Simulation summary

With harmonic transition-state theory on r²SCAN+rVV10//rev-vdW-DF2, we obtain for the dissociation of adsorbed Ti(CH₃)Cl₂ into adsorbed Ti(CH₃)Cl and adsorbed Cl on the Si-terminated (021) surface of C49-TiSi₂ (indexed with a < c < b) (remark: the same calculation in rev-vdW-DF2 missed its lab check on barriers; the surface itself rearranges; the saddle has no imaginary mode on a rigid slab; the barrier may be far too high, as the path may not begin at the reactant's lowest pose; the saddle is mainly another motion than the bond's breaking) a log10 of the forward rate constant in s⁻¹ (200 °C) of 5.3, a log10 of the forward rate constant in s⁻¹ (300 °C) of 6.6 and a log10 of the forward rate constant in s⁻¹ (400 °C) of 7.5.